DFT results

bare Mo(110), C atom (bonded to H and 2 C, and to Mo of the surface; C-C 1.43 to 1.46 Å, C-surface Mo 2.25 Å; one of 2 alike) of intact adsorbed benzotriazole, coverage 0.89 per nm² by RPBE ΔSCF on r²SCAN+rVV10 geometries (remark: not checked against measurements) => core-level C 1s binding-energy shift (relative to C bonded to H and 2 C in gaseous benzotriazole, 1.38 and 1.41 Å from its heavy neighbours, after adding the adsorbate-free surface's work function) -1.77 eV
Al(111)/wz-Al0.67Sc0.33N(0001)/Al(111) heterostructure under short-circuit conditions, 8 cation planes thick, ordered alloy with zigzag chains of the rarer cation, fcc Al strained to fit the film, abrupt single-domain model, with 1/3 F added for each outermost cation at its top interface, at the bottom electrode by PBEsol on r²SCAN+rVV10 geometries (remark: the same calculation in r2SCAN+rVV10 missed its lab check; an electrode reconstructed; includes any change in the interface's bonding) => switching-induced shift of the electron injection barrier (P away from minus toward the electrode) -0.19 eV
decomposition SiCl2F2* → SiClF2* + Cl* over Si-terminated PtSi(011), indexed with b < a < c by RPBE//rev-vdW-DF2 => Ea,app (from the gas-phase reactant) 0.89 eV
GeSi3 (P-4m2), Gd on Ge's site, an ordered alloy by HSE06 (remark: may be too deep; a less sure level; this method missed its lab check; 4f levels left out) => (+/0) CTL above the VBM 0.15 eV, (+/0) CTL below the CBM 0.77 eV
diamond-cubic Ge (Fd-3m, No. 227), Ir(Ge) center by DD-RSH-CAM (remark: a charge may not be stable; a further charge may be stable; this method missed its lab check) => maximum stable charge state 1 e
TiN (Fm-3m), H trapped at a vacancy of Ti, H next to 1 N by PBEsol on rescaled r²SCAN geometries (remark: not checked against measurements) => binding energy Eb between the vacancy and the H interstitial (zero-point vibrations omitted, positive if binding is favourable) 1.91 eV, H–vacancy binding energy (relative to interstitial H, positive for attraction, with r2SCAN ZPE correction) 1.87 eV
A-type La2O3, Zn(La) center, N↑ − N↓ equivalent to 1 μB at q = -2 and 0 μB at q = -3 by DD-r²SCAN (remark: one charge is never the lowest (negative U)) => (2−/3−) CTL above the VBM 4.94 eV, (2−/3−) CTL below the CBM 1.09 eV
chlorine-terminated Si(001)-2×1 surface, in-plane strain +3.0% (positive = tensile), reaction SiH4(g) + Cl* → H* + SiH3Cl(g) (exchange with a surface group; the two bonds swap partners) at a surface Si atom, 2.51 nm² simulation cell by transition-state theory on ωB97M-V//r²SCAN+rVV10 (remark: not checked against measurements) => log10 r (r in s⁻¹ per free site), from the gas phase at 1 Torr and 400 °C -7.8, log10 r (r in s⁻¹ per free site), from the gas phase at 1 Torr and 600 °C -5.3, log10 r (r in s⁻¹ per free site), from the gas phase at 1 Torr and 800 °C -3.6, log10 r (r in s⁻¹ per free site), from the gas phase at 1 Torr and 1000 °C -2.5
amorphous In-Ga-Zn-O (In:Ga:Zn = 2:2:1), Ga atom (bonded to 4 O at 1.82 to 1.89 Å) (the lower in coupling of 2 such), pristine, quenched model 1 by r²SCAN with semicore states (remark: such values missed their lab check; a learned potential made the glass) => ⁷¹Ga C_Q -22.8 MHz
rutile TiO2 with 4 Te for Ti in 8 formula units, one quasi-random cell, stress-free, space group P1, the ideal rutile cell's axes a ≤ b by PBEsol (remark: the same calculation in PBEsol on the r2SCAN+rVV10 structure missed its lab check; functionals give different forms of the rutile cell) => optical dielectric constant ε_opt (E ∥ a) 6.18, ε^∞_bb 6.21, high-frequency dielectric constant along c 7.77
aqueous conversion of [Hf(C6H4O2)(OH)3(H2O)]⁻ (distorted octahedral, singlet, ligand bound by 2 phenolic O) to [Hf(C6H4O2)(OH)3(H2O)2]⁻ (pentagonal bipyramidal, singlet, ligand bound by 2 phenolic O), balanced by liquid water; ligand, in any protonation state: catecholate by r²SCAN-D4/SMD//B3LYP-D4 with no outer waters (remark: not checked against measurements) => ΔG°(25 °C) 19.4 kJ mol⁻¹
gaseous IrO2Cl, name: chlorodioxoiridium by B2GP-PLYP-D3(BJ)//ωB97X-D3(BJ) (remark: not checked against measurements; spin-contaminated) => ionization energy (adiabatic) 10.83 eV
Pt7Cu (Fm-3m, No. 225) by PBEsol + Boltzmann transport (remark: the same calculation in r2SCAN missed its lab check) => electron mean free path at 295 K, ρλ/ρph 6.02 nm, current-weighted mean electron scattering length λ_mfp at 295 K 7.40 nm
polar o-ZrO2 co-doped on the cation sublattice with Sr (3.12%) and Mo (3.12%), zero stress, single Zr30SrMoO64 SQS, single domain, axis 1 ∥ long axis, axis 3 ∥ P (fluorite reference) by HSE06 (remark: not checked against measurements) => C44 80 GPa, C55 57 GPa, C66 99 GPa
reaction Ru(acac)2* + O* → Ru(acac)* + CH3C(O)2CHC(CH3)O* on Ru(0001), acac: acetylacetonate by r²SCAN+rVV10//rev-vdW-DF2 (remark: this method puts whole depositions too far uphill) => energy of reaction with all species adsorbed separately 1.56 eV
RuH2Cl2⁻(g) → RuH2Cl⁻(g) + Cl(g) by ωB97M-V//ωB97X-D3(BJ) (remark: not checked against measurements) => D(0 K) 4.05 eV
Al2O3(0001) (α phase, clean surface), Si atom (in Cl5Si2; bonded to 3 Cl and Si) of reacted Si2Cl6 (split into Cl5Si2 (on Al and O) and Cl (on Al)), adsorbate coverage of 0.73 per nm² by PBEsol ΔSCF on r²SCAN+rVV10 geometries (remark: not checked against measurements; other products may be lower) => Si 2p3/2 binding energy shift relative to Si bonded to 3 Cl and Si in gas-phase Si2Cl6 -1.77 eV
gas-phase dissociative electron attachment e⁻ + BCl2(StBu) → BCl(StBu) + Cl⁻ by PBE0-D3(BJ)//ωB97X-D3(BJ) (remark: not checked against measurements) => Eth (thermochemical, 0 K) 1.34 eV
gas-phase dissociation AlCl3(NHMe2)⁻ → AlCl3⁻ + HNMe2 by ωB97M-V//ωB97X-D3(BJ) (remark: not checked against measurements; the ion is at best metastable; a dipole-bound anion wouldn't show in this basis) => D(0 K) 0.25 eV
amorphous InGaZnO4, O atom (neighbours Zn at 1.92 Å (which has 4 O), In at 2.08 Å (5 O), In at 2.08 Å (5 O); 3.91 Å from the defect) at an O vacancy (charge 0; the missing O was bonded to 2 In and 2 Zn; nearest metals In at 1.4 Å, Zn at 1.8 Å, In at 2.4 Å, Zn at 2.8 Å and In at 3.8 Å) by r2SCAN (remark: such values missed their lab check; a learned potential made the glass) => ¹⁷O C_Q -2.92 MHz, η (EFG) 0.46
α-GaN, P(N) center, with 1 × 10²⁰ cm⁻³ of charge-neutral defects by r²SCAN + T-matrix and Boltzmann transport (remark: this method missed its lab check) => average phonon-defect scattering rate at 1 THz due to the mass difference only 0.0026 ns⁻¹, average phonon-defect scattering rate at 1.5 THz due to the mass difference only 0.013 ns⁻¹, average phonon-defect scattering rate at 2 THz due to the mass difference only 0.043 ns⁻¹, average phonon-defect scattering rate at 3 THz due to the mass difference only 0.23 ns⁻¹, average phonon-defect scattering rate at 4 THz due to the mass difference only 1.0 ns⁻¹, average phonon-defect scattering rate at 6 THz due to the mass difference only 1.2 ns⁻¹
Ni(C2H5)Cl/NiAl(110) with mixed Al/Ni termination by rev-vdW-DF2 => adsorbate net charge from Bader charge analysis -1.00 e, adsorption-induced work function change at a coverage of one adsorbate per 0.94 nm² -0.36 eV, ω_max of the adsorbate (harmonic) 2984 cm-1
C (Fd-3m), Au on C's site, neutral, 3 unpaired electrons by r2SCAN => shortest Au–C distance around Au (×4) 1.91 angstrom, Au–C bond-stretching force constant (4 nearest C neighbours) 23.5 eV/Å²
bixbyite In2O3 (Ia-3), Ga on In's site next to interstitial O, charge 0, on the In site with 6 O at 2.13 to 2.23 Å, atom: O with 1 O at 1.49 Å, 1 Ga at 1.91 Å and 1 In at 2.27 Å, part of the defect by r2SCAN => ground-state q_Bader(O) -0.69 e, defect-induced change in the Bader charge on oxygen 0.60 e
reaction Rh(C2H4)2(Cp)* + H* → Rh(C2H4)2* + CpH* on Rh(111) precovered with 5.1 H per nm², periodic surface cell of 1.57 square nanometres by harmonic transition-state theory on r²SCAN+rVV10//rev-vdW-DF2 (remark: the same calculation in rev-vdW-DF2 missed its lab check on clean surfaces' barriers; the barrier may be too low, as DFT didn't follow the whole path; DFT didn't follow the whole path; the slab's lower magnetic state isn't used; may be too fast, as any rise to the separated fragments isn't counted) => lg(kf/s⁻¹) at 200 °C, site-normalised, unit coverages 0.9, lg(kf/s⁻¹) at 300 °C, site-normalised, unit coverages 3.1, lg(kf/s⁻¹) at 400 °C, site-normalised, unit coverages 4.7
the reaction Me-amd* → CH3NC(CH2)NCH3* + H* on Si-terminated MnP-type RhSi(011) (axes b < a < c), Me-amd: N,N'-dimethylacetamidinate by harmonic transition-state theory on RPBE//rev-vdW-DF2 => log10 of the rate constant of the forward reaction in s⁻¹ at 200 °C -1.8, log10 of the rate constant of the forward reaction in s⁻¹ at 300 °C 0.7, log10 of the rate constant of the forward reaction in s⁻¹ at 400 °C 2.5, log₁₀(k_−1/s⁻¹), reverse step, per site with θ = 1 for each reacting adsorbate, T = 300 °C 8.8
wurtzite AlN, Cd(Al) center, N↑ − N↓ equivalent to 1 μB at q = 0 and 0 μB at q = -1 by r2SCAN (remark: such values missed their lab check) => emission linewidth at 0 K for electron capture by the 0 charge state 0.45 eV
gas-phase dissociative ionization e⁻ + AlF3(NHMe2) → AlF2(NHMe2)⁺ + F + 2 e⁻ by B2GP-PLYP-D3(BJ)//ωB97X-D3(BJ) (remark: not checked against measurements) => Eth (thermochemical, 0 K) 13.11 eV
non-crystalline HfO2 with 6.7 surface OH groups per square nanometer, reaction C2F3O2* + H* → CF3COOH at a full inhibitor layer of CF3COOH (bound by CF3COOH + OH* → C2O2F3* + H2O; 4.2 per nm²), 1.19 nm² periodic slab model by transition-state theory on optB88-vdW//r²SCAN+rVV10 (remark: r2SCAN+rVV10 missed its lab check on layers' densities and losses; an upper limit; one patch of a glass that a learned potential made) => Arrhenius Ea of the forward reaction at 250 °C 1.49 eV, log10 of the forward reaction rate constant in s⁻¹, T = 250 °C -1.6
amorphous In-Ga-Zn oxide (In:Ga:Zn = 3:2:1), O atom (bonded to 2 In, 1 Ga and 1 Zn; 3.76 Å from the defect) at an O vacancy (charge 0; the missing O was bonded to 2 In and 2 Ga; nearest metals In at 2.1 Å, In at 2.1 Å, Ga at 2.1 Å, Ga at 2.4 Å and In at 3.5 Å) by HSE06 on r²SCAN geometries (remark: such values missed their lab check; a learned potential made the glass) => ¹⁷O C_Q 2.22 MHz
oxidation of the Si–Si bond in the silicon cluster model Si(OH)3-SiH3 by HO2⁻ in aqueous solution, reactants plus 2 explicit H2O, etchant conc. 1 M, multistep oxidative route by B3LYP-D4/C-PCM (remark: this method missed its lab check) => Gibbs free energy increase at 25 °C between the two points that define the ωB97M-V barrier 35.9 kJ mol⁻¹
amorphous In-Ga-Zn-O (In:Ga:Zn = 2:1:1), In atom (neighbours O at 2.09, 2.10, 2.12, 2.15, 2.25 and 2.53 Å; nearest metal Ga at 3.08 Å), pristine, quenched model 2 by r²SCAN ΔSCF (remark: not checked against measurements; a learned potential made the glass) => core-electron binding energy shift ΔCEBE of In 3d from the In mean in the defect-free film 0.04 eV